First-principles data

According to r2SCAN+rVV10, a bilayer of boron phosphide on WSSe (Se-W-S from the bottom) midway between AbA Ba and AbA Cb stacking (stacking sequence read from the bottom up, capital letters denote anions, lattice-matched by strain) (remark: not checked against measurements) has an energy difference from the AbA Ba stacking of -4.42 meV per unit cell, an interlayer distance between facing atomic planes of 3.515 Å and an electrostatic potential step Δφ across the slab (vacuum above minus below) of -607.0 mV.